DFT results

formula  symmetry  case  method  result
trigonal Pt2Si3C3Sn2  P3m1  B_C (next to 1 Si), site fraction 1/12  GGA-PBE  density of states within about 0.4 eV of the Fermi energy 0.239 states/eV per atom
hexagonal MoAs  P63/mmc  -  r2SCAN meta-GGA  density of states within about 0.4 eV of the Fermi energy 0.451 states/eV per atom
trigonal Si2CGe  P3m1  P_C (site 3 of 4), site fraction 1/12  GGA-PBE  density of states within about 0.4 eV of the Fermi energy 0.194 states/eV per atom
C15 HfFe2  -  neutral V_Hf, 24-atom host supercell  DFT-LDA  density of states within about 0.4 eV of the Fermi energy 1.092 states/eV per atom; near-E_F spin polarization -4.60 %; net magnetic moment of the simulation cell (spin only) 22.21 Bohr magnetons; maximum atom-resolved spin moment 1.722 Bohr magnetons